DFT results

We ran rev-vdW-DF2 on CH3NCH adsorbed on the Al/Ru-terminated RuAl(110) surface and found that its shortest bond from adsorbate C to surface Ru is 2.02 Å, its shortest bond from adsorbate N to surface Al is 1.95 Å, its shortest bond from adsorbate N to surface Ru is 2.21 Å, its C-H bond length within the adsorbate is 1.10 Å and its longest C-N bond length within the adsorbate is 1.47 Å.